Simulation summary

1. Sc2ZrPd4Si4 [Immm, orthorhombic]: r2SCAN volume per atom 16.1 Å³ per atom
2. RuBe2 [P63/mmc, hexagonal]: r2SCAN CIELAB lightness 84, a* (CIELAB colour) -1, CIELAB b* (+ yellow, − blue) 3, metric chroma C*ab 3
3. C16H18O3 [P21]: r²SCAN+rVV10 incompressibility 15 GPa
4. RbKCrS3 [C2/c, monoclinic]: r²SCAN+rVV10 effective mass of electrons along the crystallographic c axis 0.70 m_e, electron effective mass along the b axis 11 m_e, effective electron mass along a* 34 m_e
5. NaTl2V3F12 [R-3m, rhombohedral]: HSE06 calculated Eg^dir 3.02 eV, calculated band-gap energy (incl. SOC) 3.02 eV
6. ordered Ta0.5Nb0.5Te2 [P1, triclinic]: r²SCAN+rVV10 nearest-neighbour Nb–Te distance 2.67 Å, nearest-neighbour Ta–Te distance 2.67 Å
7. LaInBi3 [P21/m, monoclinic]: r²SCAN+rVV10 per-atom electron population of the occupied In(5p) states 1.5, per-atom electron population of the occupied Bi(6s) states 1.8, centre of gravity of the occupied Bi 6s states with respect to the Fermi energy -10.82 eV, per-atom electron population of the occupied Bi(6p) states 3.2, centre of gravity of the occupied Bi 6p states with respect to the Fermi energy -2.49 eV
8. Y3Zn2Ga9 [Immm]: r2SCAN per-atom electron population of the occupied Ga(4p) states 2.3, centre of gravity of the occupied Ga 4p states with respect to the Fermi energy -3.87 eV
9. Tb2Cu2In [P4/mbm]: r2SCAN per-atom electron population of the occupied Tb(5d) states 2.3, centre of gravity of the occupied Tb 5d states with respect to the Fermi energy -2.14 eV, per-atom electron population of the occupied Cu(3d) states 9.7, centre of gravity of the occupied Cu 3d states with respect to the Fermi energy -3.38 eV, per-atom electron population of the occupied In(5s) states 1.2, centre of gravity of the occupied In 5s states with respect to the Fermi energy -5.74 eV
10. K2As2Se3S [P1, triclinic]: HSE06 calculated Eg^dir 2.36 eV, calculated band-gap energy (incl. SOC) 2.06 eV
11. Ce2BeS4 [P21/m, monoclinic]: r2SCAN volume per atom 21.6 Å³ per atom
12. rubidium hexafluoroplatinate(IV) (Rb2PtF6) [P-3m1, trigonal]: r2SCAN shear modulus 15.0 GPa, Young's modulus 38.5 GPa, Poisson's ratio σ 0.28, ρ_calc 5.45 g/cm³, bulk modulus 29.1 GPa, universal elastic anisotropy index 0.27